DFT results

## La2SnO5 (Pbam), (010) surface, 9.7 Å thick film
optB86b-vdW results
VBM depth below vacuum: 4.66 eV

## HfCu2Si2 (I4/mmm), (100) surface, 7.4 Å thick film
HLE17 results
theoretical bandgap: 0.00 eV

## Fe5Co3B8 (Pmm2)
DFT (PBEsol) results
formation energy from the elements: -0.45 eV/atom

## RhTaO4 (P2/c), Mn-on-Rh substitution, 1 in every 4 substituted
OFR2 results
cell spin magnetic moment: 4.001 μB
maximum site-projected spin moment: 3.648 μB

## Mg3CdSn2O8 (Imm2), neutral Cd-on-Mg antisite (6-fold site), 28-atom cell, from the pure elements
LAK results
remark: doubtful: it includes the strain energy of another functional's geometry
defect formation energy: 4.02 eV

## MgAuZn2 (I4/mmm), (100) surface, 8.1 Å film
vdW-DF2 results
remark: doubtful: it includes the strain energy of another functional's geometry
γ_surf: 0.85 J/m2

## Ta3Al2C (P4132), Cd-on-Al substitution, 1 in every 8 substituted
HSE06 hybrid DFT results
remark: doubtful: it includes the strain energy of another functional's geometry
energy of substitution: 1.20 eV

## Zr3Se4 (P-1)
r2SCAN meta-GGA results
average volume per atom: 22.8 A^3/atom

## AgCuO2 (P63/mmc), neutral vacant Ag site, 32 atoms per supercell
r2SCAN+rVV10 results
electronic DOS in a window of about ±0.4 eV centered on the Fermi energy: 0.295 states/eV per atom
spin polarization near E_F: 71.03 %
cell spin magnetic moment: 14.98 μB
maximum site-projected spin moment: 0.969 μB

## B2 cobalt aluminide
MS-B86bl results
electronic DOS in a window of about ±0.4 eV centered on the Fermi energy: 0.461 states/eV per atom

## Pd5S2 (C2/c)
DFT (PBEsol) results
Debye characteristic temperature from elastic data: 248.6 K

## NiCuC4N4, sheet
N12-SX results
VBM depth below vacuum: 7.56 eV

## Hf2Mo2C3 (P-1), neutral Hf self-interstitial, 35-atom simulation cell, with respect to the elemental phases
DFT (PBEsol) results
defect formation energy: 6.81 eV

## Y3CuO6 (P-1), (110) surface, 11.5 Å thick film
HSE06 hybrid DFT results
theoretical minimum direct energy gap: 2.274 eV

## Nb2FePtSn2 (I-42d), neutral Nb-on-Fe antisite defect, 24 atoms per supercell
vdW-DF-cx results
remark: doubtful: the moment doesn't fit the electron count, so bands are partly filled on this k-mesh
cell spin magnetic moment: 1.349 μB
maximum site-projected spin moment: 0.244 μB

## RuPt5Pd4 (P4/mmm), (110) surface, 7.7 Å thick film
DFT (PBEsol) results
E_vac − E_F: 5.43 eV

## SrCaU2O8 (P2/m)
DFT (PBEsol) results
remark: doubtful
hole effective mass (harmonic mean over directions): 2.177 mₑ

## WTiV2O8 (Cmmm), Fe-on-vanadium substitution, 1 in every 4 substituted
MS0 results
electronic DOS in a window of about ±0.4 eV centered on the Fermi energy: 0.164 states/eV per atom
spin polarization near E_F: 82.22 %
cell spin magnetic moment: 7.003 μB
maximum site-projected spin moment: 1.777 μB

## Hf3Nb3B4 (Amm2)
PET-OMat-S (machine-learned potential) results
average volume per atom: 13.7 A^3/atom

## In3AlAs4 (Cm), Ti substituting for Al (site 2 of 2), 1 in 6
DFT-LDA results
remark: doubtful: the moment doesn't fit the electron count, so bands are partly filled on this k-mesh
cell spin magnetic moment: 0.778 μB
maximum site-projected spin moment: 0.860 μB

## Sr2MgS2I2 (I4/mmm)
N12 results
C33: 47.59 GPa
C44: 14.24 GPa
maximum zone-centre phonon frequency ω_max of the modelled cell: 384.2 cm-1
Voigt-Reuss-Hill Poisson ratio ν_VRH: 0.266
longitudinal wave velocity of the polycrystalline aggregate: 3.802 km/s
polycrystalline transverse sound velocity: 2.146 km/s

## CaLaPTe (R3m), (11-20) surface, 19.5 Å thick film
r2SCAN meta-GGA results
VBM depth below vacuum: 4.06 eV

## Ba2SnGe (Amm2)
r2SCAN meta-GGA results
theoretical bandgap: 0.00 eV

## Y2Rh2Zn (Immm), (100) surface, 10.2 Å thick film
DFT (PBEsol) results
E_vac − E_F: 3.56 eV